First-principles data

## amorphous SiO2 with an areal fluorine density of 4.1 atoms/nm², etch step (*O)3SiF + HCl(g) → (*O)2SiClF + *OH (HCl breaking the Si-O back bond), at the Si atom initially bonded to one F (1.56 Å) and three O (1.61, 1.62, 1.64 Å), 1.64 Å bond cleaved, 1.45 nm² surface cell
r2SCAN+rVV10 results
remark: one patch of a glass that a learned potential made; one site of one small amorphous model; the surface is metastable, as it has a lower form
zero-point correction to the activation barrier (from the adsorbed state): 0.01 eV
zero-point correction to the transition-state energy (relative to the separated reactants): 0.05 eV
zero-point correction to the adsorption energy before reaction: 0.03 eV
zero-point correction to the reaction energy (from the separated reactants to the product): 0.11 eV